Simulation summary

HSE06-D3(BJ)//r2SCAN+rVV10 run on α-cristobalite SiO2(101) with 4.9 single silanols per nm², etch step (*NH)2(*O)SiF + HF(g) + NH3(g) → (*NH)2SiF2 + *OH + NH3(g) (HF breaking the Si-O back bond, with NH3 as the proton's relay; NH in place of two of the site's O neighbours), 1.63 nm² cell (remark: not checked against measurements; a proton is already shared or passed in the adsorbed state) finished: co-adsorption energy of both molecules before reaction (negative if bound) = -1.69 eV